Crystal  System  Functional  Remark  Activation energy Ea referenced to the adsorbed state [eV]  Transition-state energy relative to the separated reactants [eV]
amorphous SiO2 with 4.1×10¹⁴ OH/cm²  reaction O-H* + SiMe3Cl → O-SiMe3* + HCl (SiMe3Cl = chlorotrimethylsilane), 1.45 nm² supercell  r2SCAN+rVV10  this method missed its lab check on barriers; one patch of a glass that a learned potential made; the slab has a lower form  1.37  0.54